Relaxed structures from a DFT study of these cases:
- H2 adsorbed on amorphous WO3 with 4.1 OH per nm² (a model of tungsten's native oxide), carrying the product of MoO2(acac)2 → MoO2(acac)* + acac*
- the reaction MoO2(acac)* + H2 → MoHO2* + Hacac on amorphous WO3 with 4.1 OH per nm² (a model of tungsten's native oxide), carrying the product of MoO2(acac)2 → MoO2(acac)* + acac*
- the reaction MoO2(acac)* + H2 → (MoO2(acac)·H2)* (with its H-H bond parted) on amorphous WO3 with 4.1 OH per nm² (a model of tungsten's native oxide), carrying the product of MoO2(acac)2 → MoO2(acac)* + acac*

They can include metastable forms and reference structures, such as a clean host or a free molecule. Learned potentials proposed many of the starting structures, and made any amorphous part.

A slab (C10H22MoO81W24), relaxed in r2SCAN+rVV10 with the first 41 atoms held:
138
Lattice="13 0 0 -6.5 11.2583 0 0 0 30" pbc="T T F"
O 9.265 6.312 6
O 4.03 7.802 6.834
O 5.083 1.396 6.901
O 6.802 7.093 6.995
W 8.525 6.497 7.505
O 9.619 2.319 7.848
W 5.19 7.299 7.954
O -4.59 11.031 8.09
O 8.461 4.839 8.161
O -3.351 7.589 8.39
W 5.209 1.922 8.495
O -0.436 8.037 8.541
O 4.078 3.421 8.591
O 6.772 2.964 8.651
O 0 2.267 8.779
O 4.562 5.848 8.786
O 1.914 5.646 9.039
W 8.707 3.062 9.056
O 5.324 8.605 9.173
O 6.236 0.538 9.312
O -2.498 9.727 9.434
O 3.776 1.086 9.534
O 7.17 6.813 9.628
W -1.751 8.041 9.59
W 3.143 4.679 9.686
W -3.952 10.958 9.659
O -5.116 9.355 10.006
O -2.032 6.262 10.066
O 8.383 1.628 10.191
O 9.856 3.882 10.182
O 2.038 3.284 10.321
W 0.402 2.379 10.408
O 1.269 0.734 10.642
W 6.707 8.163 10.662
O -0.513 4.042 10.75
W 7.045 0.512 11.014
O 11.819 1.503 11.228
O 2.555 7.682 11.188
O 1.342 10.29 11.179
O 3.686 5.254 11.291
O -0.996 8.367 11.286
O 5.663 9.815 11.324
W -1.93 4.951 11.449
O 5.246 7.289 11.625
O 5.38 0.187 11.752
O -3.485 10.375 11.754
O 9.242 5.726 11.946
O 7.722 7.826 12.18
W 5.078 11.238 12.183
W 3.579 7.04 12.368
O 7.26 1.665 12.525
O -0.997 6.11 12.458
O 3.194 1.653 12.618
O 3.417 11.012 12.721
O 0.558 2.721 12.827
O 10.644 3.732 12.774
W 3.858 0.126 12.946
W -0.711 8.195 13.173
O -2.717 7.737 13.31
O 1.022 8.76 13.332
W 8.812 6.742 13.361
O 2.301 6.093 13.54
O 3.613 8.488 13.533
O 12.572 0.074 13.609
O -1.343 9.723 13.682
O 7.215 5.93 14.047
O 4.604 5.854 14.081
O 5.267 0.957 14.23
W 6.771 1.904 14.323
O 6.099 3.508 14.348
O 8.657 2.826 14.404
O 2.561 3.575 14.397
W 2.422 9.82 14.363
O 7.928 0.036 14.483
W 0.716 3.201 14.495
O 9.679 5.425 14.47
O -3.718 10.803 14.478
W 10.213 3.6 14.685
O -0.779 4.219 14.725
H -0.877 6.316 14.825
O -4.718 8.224 14.83
O 11.024 1.868 14.909
O -0.618 7.256 14.854
W 3.024 5.292 15.094
O 4.023 10.52 15.275
W 6.053 5.528 15.424
O 0.511 1.739 15.494
W 11.928 0.386 15.692
O 1.947 9.007 15.807
W -4.378 9.686 15.77
O 6.862 10.386 15.846
O 1.312 4.625 16.02
O 4.398 4.646 16.131
H 2.313 7.605 16.096
O 7.046 1.844 16.234
O 2.761 6.713 16.221
O 5.978 6.995 16.274
O -2.632 9.083 16.277
O 10.162 3.887 16.509
H 0.711 5.25 16.463
H 7.628 1.158 16.575
H 7.224 3.599 16.614
O 7.113 4.574 16.618
H -2.705 4.818 16.845
O -2.39 6.374 16.94
O 2.519 0.006 17.102
O 11.638 0.692 17.341
Mo -1.687 7.88 17.358
O -4.898 8.789 17.512
O -0.211 9.362 17.51
H 2.165 10.892 17.665
O 0.008 6.725 17.797
H 1.401 2.288 18.108
C 1.98 0.275 18.226
C 0.787 9.426 18.295
H 7.172 0.289 18.399
H 3.114 2.059 18.434
H 2.338 5.423 18.384
C 1.426 10.765 18.465
C 0.964 7.017 18.618
C -5.323 9.254 18.633
C 2.118 1.689 18.68
O -2.248 8.163 18.919
H 6.282 7.714 18.979
C 1.324 8.312 18.952
C -5.211 10.589 18.996
C 1.707 5.846 19.17
H 1.963 10.839 19.409
H 0.998 5.076 19.479
C 7.074 8.229 19.527
H 2.153 8.459 19.628
H 1.909 1.807 19.741
H -1.875 10.646 19.721
H 7.837 7.482 19.759
H -5.619 10.9 19.946
H 4.811 0.067 19.961
H 2.34 6.133 20.006
H 6.688 8.661 20.447

A slab (C10H22MoO81W24), relaxed in r2SCAN+rVV10 with the first 41 atoms held:
138
Lattice="13 0 0 -6.5 11.2583 0 0 0 30" pbc="T T F"
O 9.265 6.312 6
O 4.03 7.802 6.834
O 5.083 1.396 6.901
O 6.802 7.093 6.995
W 8.525 6.497 7.505
O 9.619 2.319 7.848
W 5.19 7.299 7.954
O -4.59 11.031 8.09
O 8.461 4.839 8.161
O -3.351 7.589 8.39
W 5.209 1.922 8.495
O -0.436 8.037 8.541
O 4.078 3.421 8.591
O 6.772 2.964 8.651
O 0 2.267 8.779
O 4.562 5.848 8.786
O 1.914 5.646 9.039
W 8.707 3.062 9.056
O 5.324 8.605 9.173
O 6.236 0.538 9.312
O -2.498 9.727 9.434
O 3.776 1.086 9.534
O 7.17 6.813 9.628
W -1.751 8.041 9.59
W 3.143 4.679 9.686
W -3.952 10.958 9.659
O -5.116 9.355 10.006
O -2.032 6.262 10.066
O 8.383 1.628 10.191
O 9.856 3.882 10.182
O 2.038 3.284 10.321
W 0.402 2.379 10.408
O 1.269 0.734 10.642
W 6.707 8.163 10.662
O -0.513 4.042 10.75
W 7.045 0.512 11.014
O 11.819 1.503 11.228
O 2.555 7.682 11.188
O 1.342 10.29 11.179
O 3.686 5.254 11.291
O -0.996 8.367 11.286
O 5.664 9.815 11.327
W -1.93 4.951 11.449
O 5.245 7.289 11.625
O 5.379 0.188 11.751
O -3.485 10.376 11.754
O 9.241 5.726 11.947
O 7.722 7.826 12.18
W 5.077 11.238 12.184
W 3.579 7.04 12.368
O 7.26 1.664 12.525
O -0.998 6.11 12.459
O 3.192 1.655 12.617
O 3.416 11.013 12.722
O 0.555 2.723 12.834
O 10.644 3.734 12.776
W 3.857 0.128 12.945
W -0.712 8.196 13.173
O -2.718 7.738 13.309
O 1.021 8.76 13.332
W 8.811 6.742 13.362
O 2.301 6.093 13.541
O 3.613 8.488 13.533
O 12.57 0.077 13.611
O -1.344 9.725 13.682
O 7.214 5.932 14.048
O 4.604 5.854 14.082
O 5.266 0.959 14.228
W 6.771 1.905 14.323
O 6.1 3.51 14.349
O 8.655 2.827 14.405
O 2.559 3.575 14.403
W 2.421 9.82 14.362
O 7.926 0.035 14.484
W 0.713 3.202 14.502
O 9.678 5.427 14.471
O -3.718 10.805 14.478
W 10.212 3.601 14.687
O -0.782 4.22 14.731
H -0.879 6.318 14.827
O -4.717 8.225 14.832
O 11.022 1.869 14.914
O -0.62 7.258 14.855
W 3.025 5.292 15.096
O 4.022 10.52 15.275
W 6.053 5.529 15.425
O 0.508 1.741 15.501
W 11.927 0.385 15.695
O 1.948 9.005 15.807
W -4.378 9.689 15.769
O 6.861 10.386 15.846
O 1.31 4.63 16.022
O 4.398 4.646 16.132
H 2.316 7.606 16.098
O 7.041 1.843 16.234
O 2.764 6.714 16.223
O 5.978 6.996 16.275
O -2.631 9.089 16.277
O 10.157 3.891 16.511
H 0.71 5.256 16.463
H 7.603 1.144 16.581
H 7.225 3.6 16.617
O 7.113 4.575 16.619
H -2.711 4.821 16.846
O -2.393 6.38 16.941
O 2.516 0.011 17.101
O 11.635 0.688 17.345
Mo -1.686 7.884 17.356
O -4.895 8.791 17.513
O -0.206 9.365 17.508
H 2.161 10.894 17.649
O 0.008 6.726 17.794
H 1.406 2.291 18.093
C 1.98 0.277 18.226
C 0.792 9.425 18.294
H 7.183 0.288 18.416
H 3.113 2.061 18.446
H 2.335 5.42 18.387
C 1.437 10.762 18.463
C 0.963 7.016 18.618
C -5.313 9.254 18.637
C 2.113 1.693 18.678
O -2.242 8.169 18.919
H 6.3 7.709 18.996
C 1.325 8.31 18.951
C -5.204 10.59 18.999
C 1.702 5.843 19.171
H 1.992 10.829 19.397
H 0.991 5.074 19.476
C 7.096 8.226 19.536
H 2.154 8.455 19.628
H 1.889 1.815 19.736
H -1.873 10.66 19.705
H 7.864 7.481 19.759
H 4.807 0.092 19.914
H 2.333 6.128 20.009
H -5.609 10.898 19.951
H 6.719 8.656 20.461

A slab (C10H20MoO81W24), relaxed in r2SCAN+rVV10 with the first 41 atoms held:
136
Lattice="13 0 0 -6.5 11.2583 0 0 0 30" pbc="T T F"
O 9.265 6.312 6
O 4.03 7.802 6.834
O 5.083 1.396 6.901
O 6.802 7.093 6.995
W 8.525 6.497 7.505
O 9.619 2.319 7.848
W 5.19 7.299 7.954
O -4.59 11.031 8.09
O 8.461 4.839 8.161
O -3.351 7.589 8.39
W 5.209 1.922 8.495
O -0.436 8.037 8.541
O 4.078 3.421 8.591
O 6.772 2.964 8.651
O 0 2.267 8.779
O 4.562 5.848 8.786
O 1.914 5.646 9.039
W 8.707 3.062 9.056
O 5.324 8.605 9.173
O 6.236 0.538 9.312
O -2.498 9.727 9.434
O 3.776 1.086 9.534
O 7.17 6.813 9.628
W -1.751 8.041 9.59
W 3.143 4.679 9.686
W -3.952 10.958 9.659
O -5.116 9.355 10.006
O -2.032 6.262 10.066
O 8.383 1.628 10.191
O 9.856 3.882 10.182
O 2.038 3.284 10.321
W 0.402 2.379 10.408
O 1.269 0.734 10.642
W 6.707 8.163 10.662
O -0.513 4.042 10.75
W 7.045 0.512 11.014
O 11.819 1.503 11.228
O 2.555 7.682 11.188
O 1.342 10.29 11.179
O 3.686 5.254 11.291
O -0.996 8.367 11.286
O 5.662 9.815 11.325
W -1.93 4.951 11.449
O 5.246 7.289 11.625
O 5.38 0.187 11.753
O -3.485 10.374 11.755
O 9.241 5.726 11.948
O 7.722 7.827 12.181
W 5.076 11.237 12.183
W 3.579 7.041 12.368
O 7.261 1.664 12.526
O -0.997 6.11 12.458
O 3.194 1.652 12.621
O 3.416 11.012 12.722
O 0.557 2.719 12.828
O 10.644 3.733 12.774
W 3.858 0.125 12.947
W -0.71 8.195 13.174
O -2.717 7.736 13.311
O 1.022 8.761 13.331
W 8.811 6.743 13.361
O 2.301 6.094 13.541
O 3.614 8.488 13.533
O 12.571 0.073 13.609
O -1.343 9.723 13.683
O 7.215 5.93 14.049
O 4.603 5.855 14.082
O 5.268 0.957 14.231
W 6.772 1.903 14.323
O 6.1 3.508 14.349
O 8.657 2.826 14.407
O 2.56 3.577 14.396
W 2.422 9.82 14.364
O 7.928 0.036 14.484
W 0.716 3.2 14.496
O 9.679 5.425 14.471
O -3.716 10.802 14.481
W 10.213 3.602 14.685
O -0.778 4.219 14.725
H -0.878 6.317 14.826
O -4.716 8.223 14.834
O 11.025 1.868 14.909
O -0.615 7.256 14.852
W 3.024 5.292 15.095
O 4.022 10.52 15.277
W 6.053 5.528 15.425
O 0.512 1.738 15.495
W 11.929 0.386 15.692
O 1.946 9.006 15.807
W -4.377 9.686 15.772
O 6.861 10.385 15.846
O 1.313 4.623 16.023
O 4.397 4.646 16.131
H 2.311 7.605 16.097
O 7.045 1.844 16.235
O 2.759 6.713 16.222
O 5.978 6.994 16.276
O -2.634 9.086 16.287
O 10.165 3.888 16.51
H 0.71 5.247 16.464
H 7.632 1.162 16.577
H 7.222 3.597 16.614
O 7.111 4.573 16.62
H -2.702 4.818 16.845
O -2.39 6.375 16.941
O 2.512 0.01 17.104
O 11.638 0.693 17.342
Mo -1.69 7.88 17.368
O -4.901 8.791 17.515
O -0.21 9.357 17.522
H 2.16 10.889 17.657
O 0.005 6.72 17.805
H 1.378 2.289 18.099
C 1.968 0.279 18.225
C 0.794 9.418 18.299
H 7.181 0.282 18.419
H 3.09 2.073 18.432
H 2.312 5.391 18.378
C 1.436 10.756 18.469
C 0.966 7.008 18.62
C -5.33 9.257 18.634
C 2.096 1.696 18.676
O -2.252 8.155 18.929
C 1.334 8.302 18.95
H 6.277 7.714 18.978
C -5.222 10.593 18.995
C 1.705 5.834 19.171
H 1.988 10.824 19.404
H 0.992 5.079 19.505
C 7.065 8.233 19.528
H 2.169 8.446 19.619
H 1.883 1.817 19.735
H 7.829 7.489 19.766
H -5.636 10.905 19.942
H 2.36 6.122 19.99
H 6.674 8.666 20.445

A slab (C10H22MoO81W24), relaxed in r2SCAN+rVV10 with the first 41 atoms held:
138
Lattice="13 0 0 -6.5 11.2583 0 0 0 30" pbc="T T F"
O 9.265 6.312 6
O 4.03 7.802 6.834
O 5.082 1.396 6.901
O 6.802 7.093 6.996
W 8.525 6.497 7.505
O 9.619 2.319 7.848
W 5.19 7.299 7.954
O -4.59 11.031 8.09
O 8.461 4.839 8.161
O -3.351 7.589 8.39
W 5.209 1.922 8.495
O -0.436 8.037 8.542
O 4.078 3.421 8.591
O 6.772 2.964 8.651
O 0 2.267 8.779
O 4.562 5.848 8.786
O 1.914 5.646 9.039
W 8.707 3.062 9.056
O 5.324 8.605 9.173
O 6.236 0.538 9.312
O -2.498 9.728 9.434
O 3.776 1.086 9.534
O 7.17 6.813 9.628
W -1.751 8.041 9.59
W 3.144 4.679 9.686
W -3.952 10.958 9.659
O -5.116 9.355 10.006
O -2.032 6.262 10.066
O 8.383 1.628 10.191
O 9.856 3.882 10.182
O 2.038 3.284 10.321
W 0.402 2.379 10.408
O 1.269 0.734 10.642
W 6.707 8.163 10.662
O -0.513 4.042 10.75
W 7.045 0.512 11.014
O 11.819 1.503 11.228
O 2.555 7.682 11.188
O 1.342 10.29 11.179
O 3.686 5.254 11.292
O -0.996 8.367 11.286
O 5.664 9.815 11.325
W -1.929 4.951 11.449
O 5.247 7.289 11.626
O 5.38 0.187 11.752
O -3.485 10.373 11.752
O 9.243 5.729 11.95
O 7.722 7.828 12.183
W 5.078 11.238 12.184
W 3.579 7.041 12.369
O 7.259 1.665 12.525
O -0.997 6.11 12.458
O 3.191 1.649 12.625
O 3.417 11.012 12.721
O 0.554 2.723 12.834
O 10.645 3.733 12.775
W 3.858 0.121 12.947
W -0.707 8.195 13.173
O -2.716 7.735 13.319
O 1.024 8.762 13.329
W 8.81 6.745 13.364
O 2.302 6.093 13.541
O 3.612 8.487 13.535
O 12.572 0.074 13.61
O -1.341 9.722 13.682
O 7.214 5.929 14.05
O 4.604 5.855 14.085
O 5.267 0.955 14.232
W 6.77 1.902 14.323
O 8.656 2.823 14.405
O 6.098 3.506 14.352
O 2.558 3.578 14.402
W 2.422 9.821 14.366
O 7.928 0.037 14.482
W 0.712 3.203 14.501
O 9.674 5.421 14.473
O -3.715 10.79 14.476
W 10.21 3.601 14.686
O -0.783 4.22 14.732
H -0.879 6.321 14.831
O -0.604 7.256 14.85
O -4.718 8.218 14.846
O 11.023 1.866 14.907
W 3.023 5.293 15.097
O 4.023 10.517 15.276
W 6.053 5.526 15.426
O 0.509 1.742 15.501
W 11.927 0.387 15.693
O 1.939 9.009 15.809
W -4.376 9.687 15.778
O 6.864 10.391 15.847
O 1.31 4.63 16.025
O 4.396 4.648 16.135
H 2.308 7.607 16.098
O 7.046 1.843 16.236
O 2.762 6.718 16.221
O 5.985 6.99 16.281
O -2.638 9.079 16.297
O 10.159 3.878 16.512
H 0.711 5.255 16.469
H 7.64 1.167 16.576
H 7.22 3.591 16.611
O 7.111 4.567 16.621
H -2.694 4.804 16.851
O -2.357 6.364 16.91
O 2.54 0.04 17.072
O 11.63 0.691 17.342
Mo -1.684 7.871 17.368
O -4.902 8.838 17.541
O -0.217 9.355 17.54
H 2.157 10.891 17.672
O 0.018 6.719 17.81
H 1.472 2.36 18.033
C 2.011 0.337 18.192
C 0.791 9.419 18.312
H 7.171 0.284 18.421
H 3.177 2.106 18.373
H 2.374 5.437 18.387
C 1.427 10.76 18.48
C 2.173 1.758 18.62
C 0.978 7.01 18.626
C -5.328 9.338 18.647
H 8.601 5.254 18.761
O -2.266 8.113 18.928
H 6.285 7.792 19.012
C 1.339 8.305 18.958
C -5.195 10.679 18.981
C 1.727 5.839 19.17
H 9.102 5.427 19.285
H 1.973 10.834 19.418
H 1.025 5.056 19.458
C 7.046 8.348 19.564
H 2.175 8.452 19.626
H 1.962 1.901 19.678
H 7.81 7.626 19.865
H -5.604 11.016 19.921
H 2.346 6.122 20.019
H 6.619 8.819 20.446

A slab (C10H22MoO81W24, net moment 2 μB), relaxed in r2SCAN+rVV10 with the first 41 atoms held:
138
Lattice="13 0 0 -6.5 11.2583 0 0 0 30" pbc="T T F"
O 9.265 6.312 6
O 4.03 7.802 6.834
O 5.082 1.396 6.901
O 6.802 7.093 6.996
W 8.525 6.497 7.505
O 9.619 2.319 7.848
W 5.19 7.299 7.954
O -4.59 11.031 8.09
O 8.461 4.839 8.161
O -3.351 7.589 8.39
W 5.209 1.922 8.495
O -0.436 8.037 8.542
O 4.078 3.421 8.591
O 6.772 2.964 8.651
O 0 2.267 8.779
O 4.562 5.848 8.786
O 1.914 5.646 9.039
W 8.707 3.062 9.056
O 5.324 8.605 9.173
O 6.236 0.538 9.312
O -2.498 9.728 9.434
O 3.776 1.086 9.534
O 7.17 6.813 9.628
W -1.751 8.041 9.59
W 3.144 4.679 9.686
W -3.952 10.958 9.659
O -5.116 9.355 10.006
O -2.032 6.262 10.066
O 8.383 1.628 10.191
O 9.856 3.882 10.182
O 2.038 3.284 10.321
W 0.402 2.379 10.408
O 1.269 0.734 10.642
W 6.707 8.163 10.662
O -0.513 4.042 10.75
W 7.045 0.512 11.014
O 11.819 1.503 11.228
O 2.555 7.682 11.188
O 1.342 10.29 11.179
O 3.686 5.254 11.292
O -0.996 8.367 11.286
O 5.659 9.817 11.325
W -1.934 4.929 11.474
O 5.237 7.288 11.625
O 5.383 0.191 11.752
O -3.481 10.384 11.754
O 9.222 5.731 11.925
O 7.702 7.827 12.175
W 5.077 11.238 12.187
W 3.577 7.025 12.359
O 7.282 1.645 12.539
O -1.006 6.126 12.495
O 3.208 1.672 12.597
O 3.417 10.997 12.728
O 0.537 2.699 12.841
O 10.654 3.756 12.778
W 3.858 0.143 12.942
W -0.74 8.17 13.153
W 8.8 6.73 13.343
O -2.747 7.752 13.299
O 0.986 8.67 13.363
O 3.61 8.471 13.533
O 12.568 0.053 13.618
O 2.295 6.08 13.55
O -1.353 9.71 13.661
O 7.199 5.9 14.02
O 4.597 5.817 14.058
O 5.28 0.95 14.223
W 6.799 1.882 14.338
O 2.544 3.548 14.369
O 6.121 3.487 14.368
W 2.455 9.804 14.377
O 8.666 2.826 14.467
W 0.701 3.179 14.507
O 9.671 5.466 14.484
O -3.755 10.835 14.456
O 1.409 11.244 14.482
O -0.774 4.233 14.747
W 10.212 3.63 14.812
O 8.208 8.236 14.763
O 11.059 1.874 14.903
H -0.859 6.301 14.869
O -0.76 7.268 14.988
W 3.023 5.253 15.079
O 4.003 10.524 15.285
W 6.046 5.491 15.391
O 0.531 1.718 15.518
W 11.925 0.4 15.701
W -4.403 9.679 15.72
O 1.983 8.95 15.8
O 6.825 10.371 15.873
O 1.333 4.572 16.03
O 4.406 4.597 16.105
H 2.362 7.564 16.089
O 2.776 6.657 16.235
O 5.961 6.961 16.244
O -2.704 9.026 16.189
O 7.033 1.777 16.252
O 10.17 3.934 16.531
H 0.731 5.19 16.484
H 7.539 1.034 16.593
H 7.287 3.622 16.614
O 7.148 4.59 16.614
H -2.923 5.399 16.96
H 9.099 6.675 16.962
Mo -1.471 7.893 17.039
O -3.004 6.386 17.188
O -4.035 11.11 17.192
O 11.622 0.705 17.35
O -4.94 8.6 17.426
O -0.121 9.354 17.399
O -0.018 6.535 17.61
H 2.276 10.748 17.743
H 1.352 2.099 18.168
C 0.837 9.281 18.236
C 1.843 0.064 18.286
H 2.304 5.226 18.375
H 7.32 0.128 18.546
C 0.904 6.81 18.486
C 7.529 9.02 18.517
C 1.538 10.567 18.533
H 5.964 7.635 18.717
C 1.949 1.453 18.82
H 2.982 1.795 18.751
C 1.285 8.094 18.84
O -1.941 8.189 18.84
C -5.403 10.342 18.947
C 1.583 5.627 19.092
H -2.54 7.496 19.152
H 0.85 4.845 19.297
C 6.82 7.974 19.307
H 7.467 7.102 19.432
H 2.077 10.529 19.477
H 2.083 8.185 19.565
H 1.581 1.536 19.841
H -5.901 10.609 19.867
H 2.114 5.894 20.002
H 6.491 8.337 20.278

A slab (C10H22MoO81W24), relaxed in r2SCAN+rVV10 with the first 41 atoms held:
138
Lattice="13 0 0 -6.5 11.2583 0 0 0 30" pbc="T T F"
O 9.265 6.312 6
O 4.03 7.802 6.834
O 5.083 1.396 6.901
O 6.802 7.093 6.995
W 8.525 6.497 7.505
O 9.619 2.319 7.848
W 5.19 7.299 7.954
O -4.59 11.031 8.09
O 8.461 4.839 8.161
O -3.351 7.589 8.39
W 5.209 1.922 8.495
O -0.436 8.037 8.541
O 4.078 3.421 8.591
O 6.772 2.964 8.651
O 0 2.267 8.779
O 4.562 5.848 8.786
O 1.914 5.646 9.039
W 8.707 3.062 9.056
O 5.324 8.605 9.173
O 6.236 0.538 9.312
O -2.498 9.727 9.434
O 3.776 1.086 9.534
O 7.17 6.813 9.628
W -1.751 8.041 9.59
W 3.143 4.679 9.686
W -3.952 10.958 9.659
O -5.116 9.355 10.006
O -2.032 6.262 10.066
O 8.383 1.628 10.191
O 9.856 3.882 10.182
O 2.038 3.284 10.321
W 0.402 2.379 10.408
O 1.269 0.734 10.642
W 6.707 8.163 10.662
O -0.513 4.042 10.75
W 7.045 0.512 11.014
O 11.819 1.503 11.228
O 2.555 7.682 11.188
O 1.342 10.29 11.179
O 3.686 5.254 11.291
O -0.996 8.367 11.286
O 5.664 9.815 11.325
W -1.93 4.951 11.449
O 5.246 7.289 11.626
O 5.38 0.188 11.752
O -3.485 10.374 11.752
O 9.243 5.729 11.95
O 7.722 7.828 12.183
W 5.078 11.238 12.183
W 3.579 7.04 12.368
O 7.258 1.666 12.525
O -0.998 6.11 12.458
O 3.191 1.649 12.625
O 3.417 11.011 12.721
O 0.555 2.724 12.835
O 10.645 3.733 12.775
W 3.858 0.122 12.946
W -0.707 8.195 13.173
O -2.716 7.735 13.319
O 1.024 8.762 13.329
W 8.81 6.744 13.364
O 2.302 6.091 13.54
O 3.612 8.486 13.535
O 12.571 0.075 13.61
O -1.341 9.723 13.682
O 7.213 5.929 14.049
O 4.604 5.855 14.084
O 5.267 0.955 14.231
W 6.77 1.902 14.323
O 8.656 2.823 14.404
O 6.098 3.507 14.351
O 2.558 3.576 14.406
W 2.422 9.82 14.366
O 7.929 0.037 14.482
W 0.712 3.204 14.502
O 9.674 5.421 14.472
O -3.715 10.79 14.475
W 10.21 3.601 14.686
O -0.785 4.219 14.733
H -0.881 6.32 14.831
O -0.605 7.256 14.85
O -4.718 8.218 14.845
O 11.021 1.865 14.908
W 3.024 5.293 15.096
O 4.022 10.515 15.276
W 6.053 5.526 15.425
O 0.507 1.743 15.501
W 11.926 0.386 15.693
O 1.939 9.008 15.808
W -4.376 9.686 15.777
O 6.864 10.391 15.847
O 1.308 4.634 16.022
O 4.396 4.648 16.135
H 2.309 7.607 16.098
O 7.047 1.843 16.235
O 2.764 6.718 16.22
O 5.985 6.991 16.28
O -2.638 9.078 16.297
O 10.155 3.877 16.513
H 0.708 5.259 16.464
H 7.643 1.168 16.575
H 7.221 3.591 16.61
O 7.112 4.568 16.62
H -2.697 4.803 16.852
O -2.357 6.363 16.911
O 2.54 0.039 17.072
O 11.629 0.689 17.342
Mo -1.684 7.871 17.368
O -4.904 8.838 17.54
O -0.218 9.358 17.538
H 2.157 10.894 17.669
O 0.019 6.721 17.807
H 1.475 2.361 18.034
C 2.01 0.337 18.191
C 0.791 9.422 18.309
H 7.17 0.287 18.417
H 3.179 2.103 18.374
H 2.349 5.416 18.379
C 1.426 10.763 18.477
C 2.175 1.757 18.621
C 0.98 7.013 18.623
C -5.334 9.339 18.645
H 8.601 5.259 18.759
O -2.264 8.114 18.928
H 6.27 7.8 19.004
C 1.34 8.308 18.954
C -5.199 10.679 18.978
C 1.727 5.842 19.17
H 9.095 5.429 19.289
H 1.972 10.838 19.415
H 1.02 5.074 19.488
C 7.034 8.35 19.558
H 2.177 8.456 19.622
H 1.962 1.899 19.678
H 7.792 7.623 19.858
H -5.611 11.017 19.917
H 2.369 6.13 19.999
H 6.608 8.821 20.44

A slab (C10H22MoO81W24), relaxed in r2SCAN+rVV10 with the first 41 atoms held:
138
Lattice="13 0 0 -6.5 11.2583 0 0 0 30" pbc="T T F"
O 9.265 6.312 6
O 4.03 7.802 6.834
O 5.083 1.396 6.901
O 6.802 7.093 6.995
W 8.525 6.497 7.505
O 9.619 2.319 7.848
W 5.19 7.299 7.954
O -4.59 11.031 8.09
O 8.461 4.839 8.161
O -3.351 7.589 8.39
W 5.209 1.922 8.495
O -0.436 8.037 8.541
O 4.078 3.421 8.591
O 6.772 2.964 8.651
O 0 2.267 8.779
O 4.562 5.848 8.786
O 1.914 5.646 9.039
W 8.707 3.062 9.056
O 5.324 8.605 9.173
O 6.236 0.538 9.312
O -2.498 9.727 9.434
O 3.776 1.086 9.534
O 7.17 6.813 9.628
W -1.751 8.041 9.59
W 3.143 4.679 9.686
W -3.952 10.958 9.659
O -5.116 9.355 10.006
O -2.032 6.262 10.066
O 8.383 1.628 10.191
O 9.856 3.882 10.182
O 2.038 3.284 10.321
W 0.402 2.379 10.408
O 1.269 0.734 10.642
W 6.707 8.163 10.662
O -0.513 4.042 10.75
W 7.045 0.512 11.014
O 11.819 1.503 11.228
O 2.555 7.682 11.188
O 1.342 10.29 11.179
O 3.686 5.254 11.291
O -0.996 8.367 11.286
O 5.658 9.813 11.322
W -1.932 4.954 11.442
O 5.241 7.285 11.619
O 5.366 0.177 11.741
O -3.496 10.357 11.746
O 9.244 5.736 11.932
O 7.711 7.827 12.185
W 5.076 11.236 12.181
W 3.581 7.041 12.365
O 7.258 1.631 12.533
O -1.001 6.11 12.455
O 3.183 1.629 12.632
O 3.418 11.008 12.724
O 0.55 2.714 12.822
O 10.632 3.736 12.775
W 3.861 0.102 12.932
W -0.7 8.188 13.172
O -2.726 7.755 13.299
O 1.032 8.736 13.32
W 8.826 6.737 13.36
O 3.625 8.481 13.531
O 12.573 0.068 13.607
O 2.291 6.095 13.552
O -1.326 9.718 13.688
O 7.188 5.908 13.998
O 4.59 5.864 14.07
O 5.245 0.932 14.251
O 6.099 3.491 14.34
W 6.75 1.868 14.362
O 8.641 2.821 14.408
O 2.546 3.575 14.391
W 2.422 9.812 14.362
W 0.704 3.197 14.489
O 9.658 5.432 14.46
O -3.725 10.743 14.457
O 1.398 11.253 14.463
W 10.203 3.569 14.668
O -0.778 4.228 14.715
H -0.871 6.298 14.812
O -0.625 7.242 14.844
O 11.022 1.865 14.887
O 8.271 8.183 14.869
W 3.008 5.289 15.093
O 4.02 10.52 15.273
W 6.048 5.472 15.353
O 0.5 1.736 15.492
W 11.93 0.375 15.689
O 1.954 8.977 15.798
W -4.382 9.669 15.772
O 6.854 10.375 15.847
O 1.31 4.614 16.032
O 4.4 4.618 16.101
H 2.332 7.601 16.107
O 7.055 1.769 16.218
O 2.766 6.697 16.239
O 6.048 6.889 16.289
O -2.653 9.061 16.308
O 10.178 3.9 16.488
O 7.177 4.453 16.53
H 0.708 5.237 16.474
H 7.207 2.669 16.583
H -2.617 4.83 16.798
O 2.553 0.055 17.022
O -2.391 6.361 16.962
H 7.624 4.919 17.247
O 11.638 0.695 17.335
H 7.826 0.038 17.373
Mo -1.7 7.875 17.401
O -0.228 9.318 17.509
O -4.911 8.87 17.571
O -0.02 6.705 17.852
H 1.49 2.409 17.97
C 2.041 0.39 18.138
H 3.213 2.162 18.221
C 0.834 9.407 18.209
C 1.462 10.75 18.305
H 2.238 5.32 18.394
C 2.225 1.818 18.529
C 0.979 7.01 18.62
H 2.516 10.689 18.569
H 8.892 5.781 18.654
C -5.323 9.415 18.662
C 1.39 8.305 18.872
O -2.289 8.146 18.954
C -5.17 10.761 18.956
H 7.438 0.06 19.081
H 8.473 5.332 19.078
H 6.333 7.841 19.092
C 1.708 5.842 19.195
H 2.268 8.459 19.482
H 2.068 1.982 19.593
H 0.99 5.143 19.627
C 7.051 8.467 19.626
H 2.43 6.151 19.947
H -5.571 11.129 19.889
H 7.831 7.81 20.019
H 6.569 8.986 20.451
